Calculated properties

[r2SCAN] Rb2Sr2(CO3)3 [I213]: electron band mass = 0.71 mₑ